DFT results

1. (101)-oriented alpha-cristobalite SiO<sub>2</sub> with 4.9 Q3 Si-OH surface sites per nm², band of the antisymmetric Si-O stretch of O bonded to Mg and two Si (mixed with the bend of OH bonded to Si; 2 modes per cell) at the reacting site before the step Mg-O-H* + Hf(NMe2)4 → Mg-O-Hf(NMe2)3* + HNMe2 (earlier: MgCp2 binds at O-H and loses Cp as CpH, then H2O replaces the grafted group's Cp with OH, releasing CpH), cell covering 1.6 square nanometres: rev-vdW-DF2 (remark: not checked against measurements; other bonds also changed, which the equation doesn't show) per-cell infrared absorption intensity for light polarized normal to the surface 30 km/mol